{"compound": "InSiTe3", "space_group": "P-31m", "system": "W substituting for Te, 1 in 18", "method": "r2SCAN+rVV10", "mean nearest-neighbor distance d_NN of the dopant site [Å]": 2.625, "ΔV/V (per-atom volumes) [%]": -5.591}